DFT results

| Compound | Space group | Case | Theory | Result | measured |
|---|---|---|---|---|---|
| PtGeSe | Pca21 | - | DFT-r2SCAN | strongest Raman line 225 cm-1; strongest Raman line percent of area 11; strongest Raman line efficiency 1500 ×10⁻⁹ per cm per sr; total Raman efficiency 14000 ×10⁻⁹ per cm per sr; mean electronic permittivity 19.15 | - |
| InCdSbSe | R3m | - | r²SCAN+rVV10 | energy above hull 35 meV/atom; cohesive energy 2.80 eV/atom; density 5.61 g/cm³; formation energy with spin-orbit coupling -0.429 eV/atom | - |
| NbP2S8 | P-4n2 | - | DFT-r2SCAN | powder d 1.47 pm/V; largest d with pump and harmonic polarised alike 2.01 pm/V; Miller ratio 0.025 pm/V | - |
| Ti3Pt4Sb4 | I-42m | - | DFT-r2SCAN | rms displacement along one axis at 298 K (Ti) 0.069 Å; rms displacement along one axis at 298 K (Pt) 0.070 Å; rms displacement along one axis at 298 K (Sb) 0.072 Å | - |
| Zn3TeSe2 | Cc | negative charge carriers (e⁻) | HSE06 + spin-orbit coupling | Seebeck coefficient at 300 K (doping 1e+18 per cm³) -237 μV/K; Seebeck coefficient at 300 K (doping 1e+19 per cm³) -83 μV/K; Seebeck coefficient at 300 K (doping 1e+20 per cm³) -22 μV/K | - |
| BaSr3Bi4O12 | P1 | electrons | HSE06 + spin-orbit coupling | Seebeck coefficient at 300 K (doping 1e+18 per cm³) -366 μV/K; Seebeck coefficient at 300 K (doping 1e+19 per cm³) -178 μV/K; Seebeck coefficient at 300 K (doping 1e+20 per cm³) -69 μV/K | - |
| Nb2ZnBa3O9 | P-3m1 | T/K = 600 | DFT-r2SCAN | median free path (heat carriers) 4.3 nm; median speed (heat carriers) 2.7 km/s; median lifetime (heat carriers) 1.9 ps | - |
| rhombohedral Sb2Te3 | R-3m | tellurium 3d core state, reference: NiTe2, in space group 164 | DFT-r2SCAN | binding energy from the valence band top 572.55 eV; binding energy shift -0.07 eV; initial state part of the shift -0.30 eV; screening part of the shift 0.24 eV | - |
| ordered MgSe0.75S0.25 | Pmn21 | hole carriers | HSE06 + spin-orbit coupling | highest power factor over relaxation time (300 K) 7.4 ×10¹⁰ W/(m K² s); highest power factor over relaxation time (600 K) 17 ×10¹⁰ W/(m K² s); highest power factor over relaxation time (900 K) 25 ×10¹⁰ W/(m K² s) | - |
| SnHgS | P21/m | negative charge carriers (e⁻) | HSE06 + spin-orbit coupling | highest power factor over relaxation time (300 K) 14 ×10¹⁰ W/(m K² s); highest power factor over relaxation time (600 K) 45 ×10¹⁰ W/(m K² s); highest power factor over relaxation time (900 K) 79 ×10¹⁰ W/(m K² s) | - |
| type-II clathrate Ge | - | - | DFT-r2SCAN | mean linear thermal expansion (100 K) 3.0 ppm/K; mean linear thermal expansion (200 K) 5.7 ppm/K; mean linear thermal expansion (300 K) 6.5 ppm/K; mean linear thermal expansion (400 K) 6.8 ppm/K; mean linear thermal expansion (500 K) 7.0 ppm/K; mean linear thermal expansion (700 K) 7.1 ppm/K | Ge (diamond cubic, Fd-3m): linear thermal expansion coefficient = 5.75 10⁻⁶/K (298 K) |
| sulvanite-type Cu3TaS4 | P-43m | electrons | HSE06 + spin-orbit coupling | Seebeck coefficient at 900 K (doping 1e+18 per cm³) -755 μV/K; Seebeck coefficient at 900 K (doping 1e+19 per cm³) -557 μV/K; Seebeck coefficient at 900 K (doping 1e+20 per cm³) -359 μV/K; Seebeck coefficient at 900 K (doping 1e+21 per cm³) -164 μV/K | - |